At the B2GP-PLYP-D3(BJ)//ωB97X-D3(BJ) level, dissociative electron attachment to gas-phase AuCl(CO) producing AuCl⁻ and CO (remark: not checked against measurements) shows a minimum energy thermochemically required for the reaction at 0 K of 0.30 eV.
At the PBE0-D3(BJ)//ωB97X-D3(BJ) level, dissociative ionization of gaseous OF2 into OF + F⁺ + 2 e⁻ by electron impact (remark: not checked against measurements) shows a minimum energy thermochemically required for the reaction at 0 K of 18.97 eV.
According to PBE0-D3(BJ)//ωB97X-D3(BJ), the gas-phase dissociative ionization e⁻ + PhCF3 → Ph + CF3⁺ + 2 e⁻ (parent molecule: trifluoromethylbenzene) has a minimum energy thermochemically required for the reaction at 0 K of 13.62 eV.
According to PBE0-D3(BJ)//ωB97X-D3(BJ), F⁻ production by DEA to gas-phase AuF2 with AuF as the neutral fragment (remark: not checked against measurements; includes a large, rough spin-orbit shift) has a minimum energy thermochemically required for the reaction at 0 K of -0.12 eV.